r2SCAN+SOC predicts that Hf2WC3 (space group I4/mmm, No. 139) has a DOS near EF (about ±0.2 eV) of 0.339 states/eV per atom.
r2SCAN gives Co3TlN (space group Pm-3m, No. 221) (no spin) an average volume per atom of 11 Å^3/atom.